## MoCu2Ru2Ni3 [Pmm2]
DFT-r2SCAN results
formation energy: 0.2 eV/atom

## ZnSe [R3m]
r2SCAN+D4+SOC results
remark: doubtful: it includes the strain energy of another functional's geometry
formation energy: -0.8 eV/atom
experiment: ZnSe (F-43m): formation enthalpy -163 kJ/mol (298 K)

## BaRuPF [P4/nmm, no. 129]
DFT-r2SCAN results
formation energy: -2.2 eV/atom

## CdZn$_{4}$S$_{2}$Se$_{3}$ [R3m, no. 160]
DFT-PBEsol results
formation energy: -0.7 eV/atom

## HfTiCu [I4mm, no. 107]
r2SCAN+D3(BJ)+SOC results
remark: doubtful: it includes the strain energy of another functional's geometry
formation energy: -0.1 eV/atom

## BiInO$_{3}$ [Pnma, no. 62]
SevenNet-0 (machine-learned potential) results
formation energy: -1.4 eV/atom

## NbCuTe$_{2}$ [P2$_{1}$/m, no. 11]
DFT-r2SCAN results
formation energy: -0.4 eV/atom

## Mn$_{2}$CoNi [C2/m, no. 12]
DFT-r2SCAN results
formation energy: 0.3 eV/atom